| formula | theory | remark | result |
|---|---|---|---|
| Mo(CH₃)Cl₂/Mo(110) | rev-vdW-DF2 | some starts fell apart, so it may be short-lived | shortest molybdenum-molybdenum bond from adsorbate to surface 2.40 Å; shortest adsorbate-to-substrate C–Mo bond distance 2.32 Å; shortest adsorbate-to-substrate H–Mo bond distance 2.09 Å; shortest adsorbate-to-substrate Cl–Mo bond distance 2.58 Å; r(Mo–C) within the adsorbate 2.65 Å; longest intra-adsorbate C-H bond length 1.14 Å |
| MoNF₅ adsorbate on the mixed molybdenum/nitrogen termination of beta-Mo₂N(001) | rev-vdW-DF2 | - | shortest molybdenum-molybdenum bond from adsorbate to surface 2.68 Å; shortest adsorbate-to-substrate F–Mo bond distance 2.11 Å; shortest adsorbate-to-substrate N–Mo bond distance 2.06 Å; longest intra-adsorbate Mo-F bond length 2.08 Å; r(Mo–N) within the adsorbate 2.07 Å |